Calculated properties

formula; space group; system; method; remark; result
a-SiO2 with 4.1 OH/nm²; -; etch step (*O)2Si(OH)2 + H2O(g) → (*O)Si(OH)3 + *OH (H2O breaking the Si-O back bond), starting geometry around one Si atom: Si-O bonds of 1.60, 1.63, 1.64 and 1.64 Å, in a cell of 1.45 nm²; HSE06-D3(BJ)//r2SCAN+rVV10; "r2SCAN+rVV10 missed its lab check on barriers; a higher saddle may lie on the way; one patch of a glass that a learned potential made; one site of one small amorphous model; the surface is metastable, as it has a lower form"; reverse activation barrier, E_a,rev 1.00 eV
Al3 Ir1; P6_3/mmc; -; DFT (r2SCAN); not checked against measurements; bulk ballistic G/A along [0001] (T = 300 K) 0.333 ×10¹⁵ S/m²
amorphous SiO2 on amorphous InGaZnO4 (model 2); -; "added Al atom (bonded to 4 O at 1.74 to 1.84 Å; 6.5 Å into the amorphous InGaZnO4 from the other interface) at Al on Ga's site with added H (charge +1; 6.3 Å into the amorphous InGaZnO4 from the interface) in a stack"; HSE06 ΔSCF; "atoms' shifts narrowly missed their lab check; one small model of the interface; includes a wider rearrangement of the stack"; Al 2p core-level binding energy referenced to the a-InGaZnO4 VBM (calibrated against one experimental line) 71.33 eV
θ-TaN(0001) with 1 ML NH on the bulk-continuation N sites; -; "reaction N-Ta(NtBu)(NEt2)2* + NH2 → N-Ta(NtBu)(NEt2)(NEtCHMe)* + NH3 (hydrogen abstraction by a radical; following N-H* + Ta(NtBu)(NEt2)3 → N-Ta(NtBu)(NEt2)2* + HNEt2; the grafted Ta is bonded to one N of the surface), 0.89 nm² surface cell"; r2SCAN+rVV10; -; "Bader net atomic charge on the reacting C atom, transition state 0.34 e; Bader net atomic charge on the reacting H atom, transition state 0.16 e; Bader net atomic charge on the reacting N atom, transition state -0.86 e"
H2O2 adsorbed on Ir(111) precovered with 2.5 Me-amd per nm²; -; 1.61 nm² cell, Me-amd: N,N'-dimethylacetamidinate; rev-vdW-DF2; -; "r(O–H) within the adsorbate 1.00 Å; O–O bond length in the adsorbate 1.47 Å"
monoclinic HfO2; P2_1/c; H–In complex (H_i–In_Hf), overall spin moment 0 μB when the defect charge is 0, 1 μB when it is -1; DD-r2SCAN; "one charge is never the lowest (negative U); from an extrapolated curve; such barriers missed their lab check, and real ones can be far lower"; "classical electron capture barrier at charge 0 from the configuration coordinate diagram 0.08 eV; Marcus barrier for electron capture in charge state 0 0.09 eV"
gaseous CrO2H(NMe2); -; name: (dimethylamido)hydridodioxochromium; ωB97M-V without VV10//ωB97X-D3(BJ); -; dipole moment 5.14 D
B1 MgO; -; Sc–B complex (Sc_Mg–B_Mg), charge -1, spin 1/2, about Cs symmetry, nucleus: Sc with 6 O at 2.05 to 2.41 Å and 1 B at 2.38 Å, part of the defect, 2.38 Å from the atom with the most spin; PBEsol on HSE06 geometries; transition-metal guests' couplings missed their lab check; "isotropic ⁴⁵Sc hyperfine coupling constant A_iso -17.3 MHz; axial ⁴⁵Sc HFC parameter b (A_∥ = A_iso + 2b) 10.1 MHz"
Al substituting for Si near the interface of SiO2 on Si3N4; -; layer: amorphous SiO2, distance from interface 2: 1.1 Å, bonded atoms: 1 N + 3 O; HISS; "one site in one model; shallow levels aren't counted"; "q(E_F = E_VBM), a-Si3N4 0.00 e; stable defect charge for the Fermi level at the bottom of the conduction band of amorphous Si3N4 -1 e"
amorphous multicomponent oxide with In, Ga and Zn cations in a mole ratio of 3:2:1; -; "Ga atom (bonded to 4 O; to 5 O without the defect; 2.29 Å from the defect) at interstitial H (charge -1; as a hydroxyl; nearest metals Ga at 2.3 Å, In at 2.3 Å, In at 2.6 Å, In at 2.9 Å and Ga at 2.9 Å)"; DFT (r2SCAN); "such values missed their lab check; a learned potential made the glass; it may ionize in a larger cell; metals trap two of the electrons, and in HSE06 such forms are almost never as stable as charge +1"; "quadrupole interaction constant C_Q of the ⁷¹Ga nucleus 16.6 MHz; electric-field-gradient (EFG) asymmetry η 0.79"
transition state for conversion of GeClI3 and HI into GeI4 and HCl by homogeneous vapor-phase protonolysis; -; singlet PES; ωB97X-D3(BJ); -; "r(Ge–Cl) for the bond being broken 2.42 Å; Mayer bond order of the breaking Ge–Cl bond 0.58; r(H–I) for the bond being broken 1.98 Å; Mayer bond order of the breaking H–I bond 0.37; forming Ge–I bond length 2.86 Å; Mayer bond order of the forming Ge-I bond 0.63"
amorphous multicomponent oxide with In, Ga and Zn cations in a mole ratio of 1:2:1; -; "In atom (bonded to 6 O; 2.73 Å from the defect) at interstitial H (charge -1; as a hydroxyl; nearest metals Ga at 2.5 Å, In at 2.7 Å, In at 3.0 Å, Ga at 3.1 Å and Zn at 3.1 Å)"; DFT (r2SCAN); "such values missed their lab check, which had only other elements; a learned potential made the glass; it may ionize in a larger cell; metals trap two of the electrons, and in HSE06 such forms are almost never as stable as charge +1"; "QCC C_Q for In-115 153 MHz; electric-field-gradient (EFG) asymmetry η 0.84"
reaction Rh(hfac)(CO)2* → Rh(CO)2* + hfac* on Rh(111) precovered with 7.6 O per nm²; -; 1.57 nm² cell, hfac: hexafluoroacetylacetonate; rev-vdW-DF2; "this method missed its lab check on clean surfaces' barriers; the layer has a lower arrangement that the search missed; the barrier may be too high, as the path starts above the reactants' lowest state; the layer rearranges into a higher form than its reference, and a lower one may exist; the search may have missed a lower arrangement of the layer"; "transition-state level on the energy profile, with the gas-phase reactant as zero 0.66 eV; transition-state destabilization relative to the clean surface, both energies referenced to the gas (positive = less stable) 3.17 eV"
SiH3CH3* → SiH2CH3* + H* over Si-terminated tetragonal MoSi2(112) in the presence of 4.0 N(CH3)2 per nm²; -; surface cell area 1.24 nm²; r2SCAN+rVV10//rev-vdW-DF2; "the same calculation in rev-vdW-DF2 missed its lab check on clean surfaces' barriers; the barrier may be too high, as the path starts above the reactants' lowest state; the saddle has no imaginary mode on a rigid slab; the barrier may be too low, as DFT didn't follow the whole path; it binds differently on the clean surface"; transition-state destabilization relative to the clean surface, both energies referenced to the gas (positive = less stable) 0.60 eV
beta-Si3N4; -; vacancy–P complex (V_N–P_Si), 3-fold Si-coordinated N site, mean distance 1.74 Å, total magnetic moment 0 μB for q = 0 and 1 μB for q = -1; HISS; "one charge is never the lowest (negative U); such values missed their lab check"; "vertical transition energy for radiative electron capture, initial charge state 0 0.61 eV; vertical photoionisation energy for electron release from charge state -1 2.85 eV; vertical luminescence energy for valence-band hole capture, initial defect charge -1 3.78 eV; vertical photoionisation energy for hole release from charge state 0 6.02 eV"
hexagonal GaN; -; N–Fe complex (N_i–Fe_Ga), charge +1, spin 5/2, about C1 symmetry, nucleus: Ga with 4 N at 1.89 to 2.09 Å, 3.48 Å from the atom with the most spin; r2SCAN on HSE06 geometries; "a state with opposed spins is lower; not HSE06's ground state; the isotropic part lacks core polarization; in a test radical the isotropic part was over 25% off the all-electron value"; "A_iso(⁶⁹Ga) 14.6 MHz; dipolar hyperfine coupling T(⁶⁹Ga) (A∥ = A_iso + 2T) 3.10 MHz"
Al0.75Sc0.25N:Mg,Hf (4.17 and 4.17 cat%, respectively), layered hexagonal structure with the layers fixed flat; -; cell and ions relaxed to zero stress, single Al32Sc12Hf2Mg2N48 SQS cell; DFT (r2SCAN); not checked against measurements; energy referenced to the wurtzite polymorph 90.8 meV per formula unit
Co1 Si1; P2_13; O atoms dispersed at random in the lattice interstices, 12.0 for every 100 sites of the host lattice, starting from ferromagnetic order; DFT (PBEsol); "a cell changed shape, which a film might not allow; not fully relaxed"; density of states at the Fermi level 0.45 states/(eV atom)
silicon nitride wet-etch step in which aqueous H3O⁺ breaks the Si-N bond of the model cluster SiF3-N(SiH3)2 by acid hydrolysis; -; associative attack at 1 molar etchant, with 6 more water molecules included explicitly; LC-ωPBE-D3(BJ)/SMD//B3LYP-D4; "this method missed its lab check; in ωB97M-V/SMD it lies below a neighboring minimum, so is no barrier from that side; probably too high, as the hydronium must stay beside the bond"; Gibbs free energy of the second transition state (H transfer) relative to the separated reactants at 25 °C 24.0 kJ/mol
gaseous La(NEtMe)2(OH)⁻; -; doublet, anion of: bis(ethylmethylamido)(hydroxo)lanthanum; ωB97X-D3(BJ); -; "minimum La–N distance between central atom and ligand 2.356 Å; largest La–N separation between centre and ligand 2.367 Å; interatomic distance d(La-O) 2.219 Å; bond angle ∠(N–La–N) 105 °; smallest N–La–O valence angle 103 °; max. bond angle N-La-O 111 °"
reaction OH* → H* + O* on Ru/Si-terminated CsCl-type RuSi(110) precovered with 10.3 O per nm²; -; surface cell area 0.97 nm²; harmonic transition-state theory on optB88-vdW//rev-vdW-DF2; "the same calculation in rev-vdW-DF2 missed its lab check on clean surfaces' barriers; the surface itself rearranges; the layer rearranges into a lower form than its reference; the layer has a lower arrangement that the search missed; counts from the reactant's rearranged layer; may include a further rebuilding of the surface; the barrier may be too low, as DFT didn't follow the whole path"; "log10 of the forward rate coefficient in s⁻¹ at 200 °C 1.6; log10 of the forward rate coefficient in s⁻¹ at 300 °C 3.5; log10 of the forward rate coefficient in s⁻¹ at 400 °C 4.9"
pristine W(110); -; "N atom (in C12H30MoN4; bonded to C and Mo, and to W of the surface; one of 2 alike) of reacted Mo(NtBu)2(NMe2)2 (split into C10H24MoN3 (on W) and C2H6N (on W)), θ = 0.67 nm⁻²"; PBEsol ΔSCF on r2SCAN+rVV10 geometries; "its lab check passed, but had no case like this; other products may be lower"; N 1s core-level binding energy relative to E_F (calibrated against one experimental peak) 397.17 eV
Mg1 Se2 Zn1; P-4m2; Ta at the Zn position (Ta_Zn), ordered alloy, under the most favorable growth conditions for the defect, Δμ_Ta = -0.11 eV and Δμ_Zn = -0.21 eV relative to the elemental phases; r2SCAN+rVV10 with HSE06 band edges; "the defect may not keep this charge in a larger cell; not checked against measurements"; formation energy at the VBM for charge state -2 9.89 eV
C1 Si1; P6_3mc; vacancy on the C sublattice at the Si core of the 90° Shockley partial in the basal plane, 4H polytype, Burgers vector 1/3⟨1-100⟩, line along ⟨11-20⟩, glide plane (0001), core structure: glide set, with the single-period reconstruction, one defect per 12.3 Å of line; DFT (r2SCAN); "this method missed its lab check in Si; may include the metastable core's own relaxation"; "binding energy to the dislocation (positive = attractive) for a mid-gap Fermi level, charge state 0 at the core and +2 in the bulk 2.87 eV; defect–dislocation binding energy for q = +2, positive for attraction 1.72 eV; defect–dislocation binding energy for q = +1, positive for attraction 2.33 eV; defect–dislocation binding energy for q = 0, positive for attraction 2.93 eV; defect–dislocation binding energy for q = -1, positive for attraction 3.31 eV"
wurtzite AlN; P6_3mc; N–Y complex (N_i–Y_Al), charge +2, spin 1/2, about C1 symmetry, nucleus: Al with 4 N at 1.82 to 1.96 Å, 2.79 Å from the atom with the most spin; r2SCAN on HSE06 geometries; the isotropic part lacks core polarization; "²⁷Al isotropic hyperfine coupling constant 33.2 MHz; axial part b of the aluminum-27 hyperfine interaction (A∥ = A_iso + 2b) 7.44 MHz"
anatase TiO2; I41/amd; Co on Ti's site, net spin 4 μB at charge -1 and 3 μB at charge -2; DD-r2SCAN; "the host also self-traps holes; such barriers missed their lab check, and real ones can be far lower"; hole capture barrier from Marcus theory (initial charge state -2) 0.80 eV
rock-salt PbSe; Fm-3m; interstitial Cl; r2SCAN+rVV10 with HSE06 band edges; "a lower state may be missing; the guest may have taken a host atom's site; this method missed its lab check"; maximum stable charge state, q_max 1 e
tetragonal BaTiO3; P4mm; Pd at the Ti position (Pd_Ti); DFT (r2SCAN); the perfect host is probably unstable at 0 K; "r_min(Pd–O), charge state q = -3 2.14 Å; off-center displacement of Pd (charge state -3) 0.07 Å"
gaseous HfF4; -; name: hafnium tetrafluoride; binary-encounter-Bethe (BEB) theory on G0W0 levels//ωB97X-D3(BJ); not checked against measurements; "total electron-impact ionization cross section at 20 eV 1.19 Å²; total electron-impact ionization cross section at 30 eV 3.64 Å²; total electron-impact ionization cross section at 50 eV 6.28 Å²; total electron-impact ionization cross section at 70 eV 7.51 Å²; total electron-impact ionization cross section at 100 eV 8.13 Å²; total electron-impact ionization cross section at 200 eV 7.54 Å²"
amorphous GaZnO_x (Ga/Zn = 1/5); -; "12 O atoms (those within 4 Å of the defect) at interstitial H (charge -1; as H on metal; nearest metals Zn at 1.7 Å, Zn at 1.8 Å, Zn at 2.9 Å, Zn at 3.0 Å and Ga at 3.1 Å)"; DFT (r2SCAN); "not checked against measurements; a learned potential made the glass; usually not the lowest form at this charge; without the cell's charged background, about 0.2 eV higher per unit of positive charge"; site-averaged initial-state O 1s CLBE shift relative to the same sites without the defect 0.07 eV
CF2 on hydroxylated α-Al2O3 (0001) with 5.1 on-top OH and 5.1 bridging OH groups per nm²; -; coverage 0.73 per nm², reacted: CHF2 (with H from the surface, on O); rev-vdW-DF2//r2SCAN+rVV10; "not checked against measurements; other products may be lower"; adsorption energy with surface reaction, referenced to the gas-phase molecule (exothermic negative) -3.02 eV
macedonite (lead titanate); -; Er replacing Pb; DD-RSH-CAM; -; "r_min(Er–O), charge state q = +1 2.33 Å; off-center displacement of Er (charge state +1) 0.13 Å; r_min(Er–O), charge state q = 0 2.31 Å; off-center displacement of Er (charge state 0) 0.16 Å"